{"formula": "Ga3PAsBi", "sg": "Imm2, orthorhombic", "case": "constrained to the Ga3PAsSb lattice", "xc": "HSEsol", "calculated Eg^dir [eV]": 0.459}